Computed values

Compound & Symmetry & Theory & Total magnetic moment per atom [μB per atom] \\
\hline
BaSrFe4O8 & P312 & r²SCAN+U & 0.00 \\
wurtzite magnesium telluride & P6$_3$mc, no. 186 & r²SCAN+rVV10 & 0.00 \\
Co2 In1 Y2 & Cmmm, no. 65 & r²SCAN & 0.00 \\
Pa2U2Sb3 & P-4m2 & PBE & 0.00 \\
Te2O3F2 & P-1 & r²SCAN+rVV10 & 0.00 \\
Li2 Sr1 Te2 & I4/mmm, no. 139 & PBE & 0.00 \\
Na2PuF8 & I4/mmm & r²SCAN & 0.18 \\
Co8 Ge3 Mn5 & I4/mmm, no. 139 & r²SCAN & 1.44 \\
ZrFeAs & P-62m & LDA & 0.00 \\
Al1 N2 O3 Sc3 & P3m1, no. 156 & r²SCAN & 0.00 \\
Al1 O6 Ta1 Ti1 & P4$_2$nm, no. 102 & r²SCAN+U & 0.00 \\
CoFeSiO4 & Cmc21 & r²SCAN+U & 0.00 \\
NeTl2Ca3O4 & R-3m & r²SCAN+rVV10 & 0.00 \\
Cd1 Zr3 & P4/mmm, no. 123 & r²SCAN & 0.00 \\
Sc1 Zn2 & P6/mmm, no. 191 & PBE & 0.00 \\
Mg1 Pd2 Ti1 & Fm$\bar{3}$m, no. 225 & PBE & 0.00 \\
Co4F11 & P1 & r²SCAN & 0.06 \\
Ba3Au & R-3c & r²SCAN & 0.00 \\
lithium orthotitanate & P$\bar{4}$3m, no. 215 & r²SCAN & 0.00 \\
mercurous chloride & Pna2$_1$, no. 33 & r²SCAN+rVV10 & 0.00 \\
Na5 P1 Si1 Zn1 & P$\bar{6}$m2, no. 187 & LAK & 0.00 \\
Al3 Sc2 Si1 & Pmma, no. 51 & r²SCAN & 0.00 \\
Mg2 N2 Ni1 & I4/mmm, no. 139 & PBE & 0.00 \\
KLi4BaSb3 & P4/mmm & r²SCAN+rVV10 & 0.00 \\
O6 Pb3 W1 & R3, no. 146 & r²SCAN+rVV10 & 0.00 \\
YNiO3 & R-3 & r²SCAN+U & 0.20 \\
Br2 Cd1 Cs2 I2 & Ama2, no. 40 & r²SCAN+rVV10 & 0.00 \\
Cr1 Cs1 F3 & C2/c, no. 15 & r²SCAN+U & 0.00 \\
Cl2 S1 Te7 & P1, no. 1 & r²SCAN+D4 & 0.00 \\
A-site-ordered spinel CuInCr$_4$S$_8$ & - & r²SCAN & 0.00 \\
Bi1 Cr1 O6 Sr1 Tc1 & R3, no. 146 & r²SCAN+U & 0.00 \\
Ba2 Mn1 O6 Tc1 & Fm$\bar{3}$m, no. 225 & r²SCAN+U & 0.40 \\